Compound, Space group, Theory, Lowest zone-center optical phonon frequency (negative if imaginary) [cm^-1]
GaBP2, R3m, GGA-PBEsol, 124.0